Simulation summary

[TASK] (V_N + 2F) defect near the interface of SiO2 on the polar surfaces of GaN, at a depth of 1.3 Å in GaN, measured from interface 1 between its Ga face (0001) and SiO2 (remark: one site in one model; shallow levels aren't counted): stable charge state at the VBM of GaN = 1 e, q(EF = E_CBM), GaN = -1 e
[hybrid DFT (HSE06)] oxygen vacancy near the Al2SiO5/GaN(0001) interface, 3.3 Å deep in amorphous Al2SiO5, from the N-face GaN(000-1) interface (no. 2), at a site with bonds to 1 Al and 1 Si (remark: one site in one model; shallow levels aren't counted; a nearby site is lower; a lower state of another sort isn't counted; includes a wider rearrangement of the stack; a lower structure may be missing): stable charge state at the VBM of GaN = 2 e, q(EF = E_CBM), GaN = 0.00 e
[hybrid DFT (HSE06)] nitrogen vacancy near the Si3N4/GaN(1-100) interface, 0.5 angstroms inside the GaN from interface 2, at a site with 3 Ga and 1 Si bonds (remark: one site in one model; shallow levels aren't counted; includes a wider rearrangement of the stack): stable charge state at the VBM of GaN = 3 e, q(EF = E_CBM), GaN = -1 e